BaPaTaO6 (space group P-31c) by r²SCAN => formation enthalpy -3.48 eV/atom